Computed values

bond-switch-generated a-SiO$_2$ of normal density, one He atom, at one cell's lowest site, centred 3.1 Å from the nearest atom of the undisturbed glass, closest contact He to O 3.11 Å
functional: rev-vdW-DF2 on r²SCAN+rVV10 geometries
remark: not checked against measurements; the glass is a bond-switching model
solution energy (from the free gas, negative if bound): -0.06 eV